DFT results

Crystal  Symmetry  Theory  Remark  Result
rhombohedral NaMgBi  R-3m, no. 166  PET-MAD-S 1.6 (machine-learned potential)  -  ΔE_f -0.51 eV per atom
cubic Hf2RuPd  Fm-3m, no. 225  PET-OMAD-S (machine-learned potential)  -  speed of sound (longitudinal, polycrystalline) 4.038 km/s; transverse wave speed c_T in a polycrystalline solid 1.647 km/s; elastic Debye temperature θ_D 215.3 K
trigonal Li5Ga4  P-3m1, no. 164  r2SCAN  -  electrical resistivity at 300 K 12.4 uOhm cm
tetragonal LiCuGa2Se4  I-42m, no. 121  TM  doubtful: it includes the strain energy of another functional's geometry  ΔE_f -0.63 eV per atom